polar orthorhombic Pca21 phase of HfO2 in which lanthanum replaces 12.5% of the cations, filling consecutive cation planes normal to c one at a time, and 3.12% of the oxygen atoms are removed for charge balance, stress-free, Hf28La4O62 cell
functional: GGA-PBEsol
remark: the polar phase is strongly distorted
mean static permittivity (at fixed strain): 24.2
static permittivity along the long axis a (at fixed strain): 23.3
static permittivity along b (at fixed strain): 24.9
static permittivity along the polar axis c (at fixed strain): 24.4

rhombohedral LaAlO3 [R-3c], Ni(Al), net spin 1 μB at charge 0 and 2 μB at charge -1
functional: HISS
remark: such barriers missed their lab check, and real ones can be far lower
classical capture barrier from the configuration-coordinate curves (electron capture at charge 0): 1.32 eV
Marcus capture barrier (electron capture at charge 0): 1.58 eV
Marcus capture barrier (hole capture at charge -1): 0.03 eV

reaction Rh(Me-amd)(CO)2* + O* → Rh(CH3NC(CH3)NCH2)(CO)2* + OH* on Rh(111) precovered with 10.2 O per nm², 1.57 nm² cell, Me-amd: N,N'-dimethylacetamidinate
functional: rev-vdW-DF2
remark: the barrier may be too high, as the path starts above the reactants' lowest state
C-H distance in the transition state (breaking bond): 1.35 Å
H-O distance in the transition state (forming bond): 1.24 Å
magnitude of the transition state's imaginary frequency (rigid slab): 1223 cm-1
net Bader charge on the adsorbate in the transition state: 0.08 e
zero-point correction to the forward barrier: -0.18 eV

cubic Ge [Fd-3m], Ge-site C at a perfect (undissociated) screw dislocation, Burgers vector 1/2⟨110⟩, line along ⟨110⟩, core structure: glide set, reconstructed with a double period, one defect per 16.1 Å of line
functional: r²SCAN
remark: this method missed its lab check in Si; the clean dislocation would itself be charged
binding energy to the dislocation (positive if they attract, charge 0): 0.28 eV

heavily Se-doped In2O3 (Ia-3) with 1.04% substitution on the O sublattice (4.8×10²⁰ cm⁻³), periodic array of neutral dopants, at the undoped r2SCAN lattice, no spin-orbit coupling
functional: TASK on r²SCAN geometries
remark: not checked against measurements
calculated mean energy of the Se p level in the gap (above the valence band edge): 0.49 eV
calculated bottom of the Se p level in the gap (above the valence band edge): 0.19 eV
calculated top of the Se p level in the gap (above the valence band edge): 0.75 eV
filling of the Se p level in the gap: 100 %
share on Se of the Se p level in the gap: 27 %

single Co adatom on Ru(0001) with 0.25 ML Mo substituted into the top layer
functional: RPBE
remark: the same calculation in r2SCAN+rVV10 missed its lab check on metal adatoms; the added element's arrangement is assumed
adsorption energy from the free atom (negative if bound): -3.643 eV

the reaction MoO2Br2* → MoO2Br* + Br* on Mo(321) precovered with 12.6 NH per nm², 1.11 nm² cell
functional: optB88-vdW//rev-vdW-DF2
remark: the same calculation in rev-vdW-DF2 missed its lab check on clean surfaces' barriers
energy of the transition state relative to the gas-phase reactant: -3.58 eV

hexagonal La2O3 [P-3m1], nearest-neighbor Zr(La)–V(O) pair, charge +2, spin 1/2, on the O site with 4 La at a mean 2.39 Å, about C3v symmetry, nucleus: Zr with 6 O at 2.14 to 2.18 Å, part of the defect, 4.04 Å from the atom with the most spin
functional: DD-PBE0 on HSE06 geometries
net spin on the atom (in its Voronoi cell): 0.052 electrons

Al-terminated Al3Ti(110) with subsurface interstitial H, 1.4 H atoms/nm², most stable site 2.15 to 5 Å deep
functional: rev-vdW-DF2
largest displacement of a host atom: 0.11 Å
strain energy of the host lattice: 0.11 eV

Si(110) with all other surface sites terminated by H, reaction Ga(CH3)2* + H* → GaCH3* + CH4(g) (elimination from an adsorbed fragment; the group's CH3 leaves with the other site's H, and its Ga atom bonds to that site) at two bonded surface atoms (Si-Ga(CH3)2 and Si-H), 1.25 nm² cell
functional: r²SCAN+rVV10
remark: not checked against measurements
activation barrier: 2.02 eV
reverse barrier (from the adsorbed products): 1.20 eV

the reaction Ru(C6H6)(chd)* → Ru(chd)* + C6H6* on Al-terminated RuAl(100) precovered with 1.9 CH3CH(CH2)CH3 per nm², 1.61 nm² cell, chd: 1,3-cyclohexadiene
functional: r²SCAN+rVV10//rev-vdW-DF2
remark: the same calculation in rev-vdW-DF2 missed its lab check on clean surfaces' barriers; only an estimate, as no saddle converged
activation barrier from the adsorbed reactant: 1.41 eV
energy of the transition state relative to the gas-phase reactant: 0.74 eV

breaking of the Si-Ge bond in a cluster model of SiGe, Si(GeH3)(OH)F-GeH3, on reaction with OH⁻ in the aqueous phase, 3 further explicit waters, etchant at 1 mol/L, associative path
functional: ωB97M-V/SMD//B3LYP-D4
remark: this method missed its lab check
electronic energy of the reactant complex relative to the separated reactants: -90.7 kJ/mol
electronic energy of the first transition state relative to the separated reactants (Si-O forms and 2 H transfers): -42.1 kJ/mol
electronic energy of the first intermediate relative to the separated reactants (adduct): -100.6 kJ/mol
electronic energy of the second transition state relative to the separated reactants (Si-Ge breaks): -92.3 kJ/mol
electronic energy of the second intermediate relative to the separated reactants (with the bond broken and a new group on the center): -114.6 kJ/mol
electronic energy of the third transition state relative to the separated reactants (H transfer): -93.5 kJ/mol